formula  space group  case  functional  remark  result
GaMe3/Ir(111) (bare surface)  -  coverage 0.98 per nm², reacted: split into GaCH3 (on Ir) and 2 × CH3 (on Ir), 2 Ga-C bonds opened  vdW-DF2  the same calculation in r2SCAN+rVV10 missed its lab check; other products may be lower  reactive adsorption energy from the gas (negative if exothermic) -2.17 eV
single F atom inserted into amorphous Ti42Si8N50  -  one cell, most stable site, distances to neighboring Ti atoms 2.08, 2.30, 2.31 and 2.52 Å, without ZPE correction  RPBE on rescaled r²SCAN geometries  not checked against measurements; a learned potential made the glass  solution energy at the most stable site (per atom, from F2 gas) -4.05 eV
amorphous InGaZnO4 of low density (5.53 g/cm³)  -  Ga atom (bonded to 4 O; 2.07 Å from the defect) at an O vacancy (charge +2; the missing O was bonded to 3 In and 1 Ga; nearest metals Ga at 2.1 Å, In at 2.3 Å, In at 2.6 Å, In at 2.6 Å and Ga at 3.3 Å)  r2SCAN  not checked against measurements; a learned potential made the glass; includes a lasting rearrangement of the glass; without the cell's charged background, about 0.2 eV higher per unit of positive charge; with the core hole its sign may differ  initial-state Ga 1s binding-energy shift (relative to its element's mean in the defect-free film) 0.74 eV; initial-state Ga 1s binding-energy shift (relative to the same atom without the defect) 0.46 eV
initially bare TiN(100), then modified (N replaced by 2 O: 5.6 per nm²)  -  recoil ejection of O from the surface, 0.71 nm² slab at 0 K, O launched at 11.93 eV along the outward normal from 0.02 Å below the top atom, 2 bonds to substrate Ti, single run  r²SCAN molecular dynamics  -  kinetic energy of the O along the normal (at 4.6 fs) 10.31 eV; kinetic energy of the O along the normal (at 9.68 fs) 8.04 eV; kinetic energy of the O along the normal (at 14.42 fs) 6.45 eV; kinetic energy of the O along the normal (at 20.62 fs) 5.23 eV; kinetic energy of the O along the normal (at 27.34 fs) 4.09 eV; kinetic energy of the O along the normal (at 34.65 fs) 3.20 eV
antiparallel bilayer of H-WTe2 on H-MoTe2 in AbA BaB stacking  -  sites labeled bottom to top, uppercase for anions and lowercase for cations, strained to the same lattice parameter  optB86b-vdW  not checked against measurements  electrostatic potential step (vacuum above minus below) 43.6 mV; interlayer shear mode of rigid layers 17.2 cm-1; interlayer breathing mode of rigid layers 25.1 cm-1
gas-phase reaction Cu(acac)(CO) → Cu(acac) + CO  -  acac: acetylacetonato  r²SCAN-D4//PBE0-D3(BJ)  this method missed its lab check  bond dissociation enthalpy at 298 K 202.3 kJ/mol
amorphous In-Ga-Zn oxide (In:Ga:Zn = 3:1:1)  -  In atom (bonded to 5 O; 3.70 Å from the defect) at an O vacancy (charge 0; the missing O was bonded to 2 In, 1 Ga and 1 Zn; nearest metals In at 1.4 Å, Ga at 1.7 Å, Zn at 2.5 Å, In at 2.5 Å and In at 3.7 Å)  HSE06 on r²SCAN geometries  such values missed their lab check, which had only other elements; a learned potential made the glass  quadrupole coupling C_Q of ¹¹⁵In 191 MHz
Sn at the Σ11 symmetric tilt grain boundary of bcc Mo with boundary plane (332) and tilt axis [1-10]  -  1 solute atom per 0.93 nm²  PBEsol  only its sign in r2SCAN was checked against measurements  Rice-Wang change in the work of separation per solute atom (negative if embrittling) (solute left where the cleavage finds it) -1.30 eV
decomposition of CH2CC* to CH2* + C2* on the Si-terminated (10-11) facet of hexagonal-phase MoSi2  -  -  RPBE//rev-vdW-DF2  not checked against measurements  reaction energy (each species adsorbed separately) 0.23 eV
beta-trisilicon tetranitride  -  substitutional gold impurity at the silicon site (AuSi), off-centre Au configuration, q = -3, n_def = 1 × 10^20 cm^-3, phonon–electron scattering omitted  HSE06 (partly with r²SCAN force constants) + T-matrix and Boltzmann transport  the same calculation in r2SCAN missed its lab check on dopants that give free carriers; the defect's scattering is probably a little low; this method makes the pure crystal's conductivity far too high  mean phonon-defect scattering rate from the force-constant change alone (2 THz) 1.9 ns⁻¹; mean phonon-defect scattering rate from the force-constant change alone (3 THz) 32 ns⁻¹; mean phonon-defect scattering rate from the force-constant change alone (4 THz) 120 ns⁻¹; mean phonon-defect scattering rate from the force-constant change alone (6 THz) 260 ns⁻¹; mean phonon-defect scattering rate from the force-constant change alone (8 THz) 250 ns⁻¹; mean phonon-defect scattering rate from the force-constant change alone (12 THz) 210 ns⁻¹
sapphire (aluminum(III) oxide)  -  interstitial nitrogen atom (N_i), charge 0, spin 1/2, about C1 symmetry, nucleus: O with 1 N at 1.31 Å and 1 Al at 1.72 Å, 1.31 Å from the atom with the most spin  HSE06  -  isotropic ¹⁷O hyperfine coupling a -38.3 MHz; axial ¹⁷O hyperfine coupling b (A∥ = a + 2b) -68.3 MHz; quadrupole coupling eQVzz/h of ¹⁷O 11.1 MHz; field-gradient asymmetry η 0.79; net spin on the atom (in its Voronoi cell) 0.367 electrons; net s spin on the atom (in its PAW sphere) 0.007 electrons
amorphous MoO3, OH coverage 4.1 nm⁻² (native MoOx model)  -  reaction O-H* + Ru(acac)2(CO)2 → O-Ru(acac)(CO)2* + Hacac (Ru(acac)2(CO)2 = bis(acetylacetonato)dicarbonylruthenium), cell footprint 1.46 nm²  optB88-vdW//r²SCAN+rVV10  not checked against measurements; one patch of a glass that a learned potential made  reaction energy (from the separated reactants to the separated products) -0.66 eV
orthorhombic HfCoAs  Pnma  r²SCAN geometry, b < a < c setting  r²SCAN + SOC + Boltzmann transport with a constant relaxation time  the same calculation in r2SCAN missed its lab check on Hall coefficients for a constant mean free path; its Fermi surface is small, so slight doping could change this greatly  ordinary weak-field Hall coefficient at 295 K (negative if electron-like) (field along a) -265 ×10⁻¹⁰ m³/C; ordinary weak-field Hall coefficient at 295 K (negative if electron-like) (field along b) -2.86 ×10⁻¹⁰ m³/C; ordinary weak-field Hall coefficient at 295 K (negative if electron-like) (field along c) 236 ×10⁻¹⁰ m³/C; ordinary weak-field Hall coefficient at 295 K (negative if electron-like) (averaged over directions) -10.8 ×10⁻¹⁰ m³/C
gas-phase reaction W(CH3)6 → W(CH2)(CH3)4 + CH4  -  -  transition-state theory on CCSD(T)//PBE0-D3(BJ) with Lindemann falloff  the same calculation in ωB97M-V missed its lab check on main-group rates  log10 of the rate constant in s⁻¹ (300 °C, in 100 Pa of N2) 1.4
C2H2 adsorbed on C54-TiSi2(111) with Si termination  -  -  rev-vdW-DF2  -  zero-point energy change on adsorption 0.1 eV; net Bader charge on the adsorbate -1.62 e; work function change on adsorption (one adsorbate per 1.36 nm²) -0.14 eV; highest harmonic wavenumber of the adsorbate 3018 cm-1
second transition state in the aqueous cleavage of the Si-O bond of Si(CH3)(OH)2-OSiH3 (a cluster model of a low-k organosilicate) by H3PO4  -  3 further explicit waters, etchant at 1 mol/L, associative path; at this point: Si-O breaks and H transfer  B3LYP-D4/C-PCM  -  Si-O distance (bond to the leaving group) 1.944 Å; magnitude of the imaginary frequency 440 cm-1
bare Ru(0001) surface  -  surface Ru atom (bonded to 9 Ru, and to Cl and Ti of the adsorbate; 0.1 Å above the adsorbate-free surface's top heavy atom) beside the adsorbed product of the step TiCl2* → TiCl* + Cl* (earlier: TiCl4 dissociates at its bond to Cl, then the fragment gives Cl to the face), areal coverage of 0.99 per square nanometer  r²SCAN+rVV10  the product may have lower forms  shortest bond length Ru-Ru 2.63 Å; longest bond length Ru-Ru 2.82 Å; bond length Ru-Cl (to the adsorbate) 2.43 Å; bond length Ru-Ti (to the adsorbate) 2.54 Å
shorted thin-film capacitor of wurtzite-structured GaN(0001) with N-terminated HfN(111) as top and bottom electrodes  -  8-cation-layer monodomain film, abrupt interfaces, NaCl-type HfN strained to match  r²SCAN+rVV10  not checked against measurements; an electrode reconstructed; a band edge is near the Fermi level in r2SCAN+rVV10, so carriers may spill into the film  out-of-plane polarization in the film's middle as a share of the bulk's 101 %
gas-phase dissociation Si(CH2Ph)Cl3⁻ → SiCl3⁻ + CH2Ph  -  -  ωB97M-V//ωB97X-D3(BJ)  not checked against measurements  dissociation energy at 0 K 0.92 eV
CuAu-I ordered In0.5Ga0.5As  P-4m2  complex formed by the indium vacancy and the arsenic vacancy (VIn–VAs), ordered alloy, lowest-energy configuration for each charge state  HSE06  not checked against measurements  transition level above valence band (+1/0) 0.13 eV; pressure coefficient of the transition level's height above the valence band (+1/0) -9 meV/GPa; pressure coefficient of the transition level's depth below the conduction band (+1/0) 113 meV/GPa
ZrO2 in the tetragonal P42/nmc phase with 3.12% scandium and 3.12% tantalum substitution on the cation sublattice  -  fully relaxed Zr30ScTaO64 supercell, one special quasi-random structure  r²SCAN+rVV10  -  mean Bader charge of Sc 2.14 e; mean Bader charge of Zr 2.70 e; mean Bader charge of Ta 3.00 e; mean Bader charge of O -1.34 e
α-cristobalite SiO2(101) with 4.9 single silanols per nm²  -  surface O atom (bonded to H and Si, and to In of the adsorbate; 0.1 Å above the adsorbate-free surface's top heavy atom) beside the adsorbed product of the step In-O-H* + Hf(NMe2)4 → In-O-Hf(NMe2)3* + HNMe2 (earlier: InMe3 binds at O-H and loses Me as CH4, then H2O replaces the grafted group's Me with OH, releasing CH4 (twice)), coverage 0.61 per nm²  PBEsol ΔSCF on r²SCAN+rVV10 geometries  its lab check passed, but had no case like this; the product may have lower forms  core-level O 1s binding energy (from the vacuum level of the adsorbate-free surface, calibrated to one measured line) 539.03 eV; core-level O 1s binding-energy shift (relative to the substrate's own line) 1.09 eV
aqueous [V(OH)2(H2O)4]⁺  -  octahedral, triplet  ωB97M-V/SMD//B3LYP-D4 with no outer waters  -  lowest Wiberg bond order from V to hydroxide 0.77; highest Wiberg bond order from V to hydroxide 0.78; lowest Wiberg bond order from V to water 0.23; highest Wiberg bond order from V to water 0.28
pristine Pt(111)  -  one impact of a neutral 14.3 eV Xe atom, incidence angle 45° from the surface normal, impact parameters 1.31 and 1.61 Å to two top-layer Pt atoms, slab at 0 K, depth measured from the topmost host atom, positive inward  r²SCAN molecular dynamics  one trajectory, not a mean  kinetic energy of the slab (at 90.4 fs) 0.99 eV; kinetic energy of the slab (at 94.1 fs) 1.51 eV; kinetic energy of the slab (at 131.2 fs) 3.58 eV; kinetic energy of the slab (at 188.6 fs) 2.38 eV; kinetic energy of the slab (at 245.5 fs) 1.83 eV; kinetic energy of the slab (at 283.6 fs) 2.25 eV